Calculated properties

compound  case  method  result
the gas-phase protolysis AlCl3 + CH3OH → Al(CH3O)Cl2 + HCl  -  ωB97X-D3(BJ)  R_Al–Cl (reacting bond in reactant 1) 2.07 angstrom; BO_Mayer(Al–Cl) of the reacting bond in reactant 1 1.27; q_Hirshfeld(Al) in the first reactant 0.54 e; d(H–O) of the reacting bond in the second reactant 0.96 angstrom; Mayer bond order in reactant 2 of the H–O bond involved in the reaction 0.98
gaseous AlCl3(NMe3)  name: trichloro(trimethylamine)aluminium  ωB97X-D3(BJ)  center–ligand internuclear distance R(Al–Cl) 2.115 angstrom; d(Al–N) 1.994 angstrom; ∠Cl–Al–Cl 115 °; bond angle ∠(Cl–Al–N) 104 °
intermediate minimum on the potential energy surface for the gas-phase ligand exchange AlCl3 + AlI3 → AlCl2I + AlClI2  singlet, with both the old and the new bonds  ωB97X-D3(BJ)  Al–Cl distance (bond broken in the reaction) 2.25 angstrom; Mayer bond order of the reaction's scissile Al–Cl bond 0.72; Al–I distance (bond broken in the reaction) 2.60 angstrom; Mayer bond order of the reaction's scissile Al–I bond 0.74; distance between the Al and I atoms that become bonded in the reaction 2.59 angstrom; Mayer bond order of the Al–I bond formed in the reaction 0.75
gas-phase formation of Sc(CH3)Cl2 and Al(CH3)2Cl from ScCl3 and Al(CH3)3 via ligand exchange  -  ωB97X-D3(BJ)  length of the newly formed Al–Cl bond in the second product 2.11 angstrom; Mayer bond order of the new Al-Cl bond in the second product 1.14; Al Hirshfeld charge (product 2) 0.58 e
metathesis reaction Al(CH3)2Cl(g) + SiH3N(CH3)2(g) → Al(N(CH3)2)(CH3)2(g) + SiH3Cl(g)  -  ωB97X-D3(BJ)  R_Al–Cl (reacting bond in reactant 1) 2.11 angstrom; BO_Mayer(Al–Cl) of the reacting bond in reactant 1 1.14; q_Hirshfeld(Al) in the first reactant 0.58 e; d(Si–N) of the reacting bond in the second reactant 1.72 angstrom; Mayer bond order in reactant 2 of the Si–N bond involved in the reaction 1.11; Hirshfeld atomic charge q(Si) in the second reactant 0.34 e